{"formula": "hexagonal NbSSe", "sg": "P6₃mc", "xc": "PBE+D3(BJ)", "V/N [Å^3/atom]": 20.0}
{"formula": "orthorhombic Sn₃PbGe₂Si₂", "sg": "Fmm2", "xc": "PET-OMAD-S (machine-learned potential)", "formation enthalpy [eV per atom]": 0.16}
{"formula": "Hf2CN", "sg": "R-3m", "case": "neutral C-on-N antisite, 28-atom cell", "xc": "PBE", "N(E) within ~0.4 eV of EF [states/eV per atom]": 0.212}
{"formula": "double perovskite LiSr₂ReO₆", "sg": "I4/m", "xc": "LDA", "V/N [Å^3/atom]": 11.5}